[r2SCAN+rVV10] H-terminated Si(110) except at the reaction site, reaction SiH3CH3(g) → SiH3* + CH3* (dissociative adsorption) at two bonded surface atoms (bare Si and bare Si), 1.25 nm² cell (remark: not checked against measurements): adsorption energy prior to reaction, negative for binding = -0.53 eV, product energy referenced to the separated reactants = -2.33 eV